Computed values

1. CNH2 on the mixed nitrogen/titanium-terminated TiN (100) surface: rev-vdW-DF2 shortest bond from adsorbate C to surface N 1.35 Å, shortest bond from adsorbate C to surface Ti 2.10 Å, shortest bond from adsorbate N to surface Ti 2.27 Å, C-N bond length within the adsorbate 1.44 Å, longest N-H bond length within the adsorbate 1.03 Å